Task: estimate the DFT-r2SCAN result for orthorhombic IrF$_4$ (space group Fdd2) (+1% biaxial (100) strain at constant perpendicular cell length).
Answer: maximum site-projected spin moment 0.698 Bohr magnetons, E(ε) − E(0) 0.047 meV/atom and mean biaxial stress (tension positive) 0.939 GPa

Q: What does DFT-PBEsol give for orthorhombic Au$_2$Cu (space group Cmcm) (-1% (001) biaxial strain)?
A: The density of states within about 0.2 eV of the Fermi energy is 0.269 states/eV per atom, the E(ε) − E(0) is 1.644 meV/atom and the mean biaxial stress (tension positive) is -1.655 GPa.

Q: What does rSCAN give for tetragonal Fe$_2$TeS$_6$ (space group P4$_2$/mnm)?
A: The density of states within about 0.4 eV of the Fermi energy is 0.442 states/eV per atom, the degree of spin polarisation around E$_F$ is 10.83 % and the maximum site-projected spin moment is 2.751 Bohr magnetons.

Task: estimate the PET-OMAD-S (machine-learned potential) result for rhombohedral In$_2$ScBN$_4$ (space group R3m).
Answer: mean atomic volume 12.8 Å3/atom